DFT results

a-Si$_{3}$N$_{4}$ surface bearing 4.3 NH$_{2}$ groups and 4.3 NH groups per nm², reaction [C2H3O2]* + Mo(PhEt)2 → [C2H3O2]Mo(PhEt)* + PhEt (Mo(PhEt)2 = bis(ethylbenzene)molybdenum) at a full inhibitor layer of acetic acid (bound by AcOH + NH2* → C2H3O2* + NH3; 4.3 per nm²), less one molecule per cell,, A = 1.16 nm² per cell / ωB97M-V//r2SCAN+rVV10 (remark: not checked against measurements; from a constrained structure, not a true saddle; its edge-sharing tetrahedra may be unusually reactive; one patch of a glass that a learned potential made; the constraint may raise the top; the slab has a lower form) / saddle-point energy relative to the isolated reactants 0.94 eV / surface reaction barrier starting from the adsorbed state 2.22 eV
3C-SiC (space group F-43m), interstitial N, 3C polytype, charge +2, spin 1/2, about C2v symmetry, nucleus: C with 1 N at 1.26 Å and 2 Si at 1.89 Å, 1.26 Å from the atom with the most spin / DD-PBE0 on HSE06 geometries / isotropic HFCC for ¹³C -25.4 MHz / anisotropic ¹³C HFC A$_{aniso}$ (A∥ = A$_{iso}$ + 2A_aniso) 20.5 MHz / spin-up minus spin-down electron count in the atom's Voronoi cell 0.155 electrons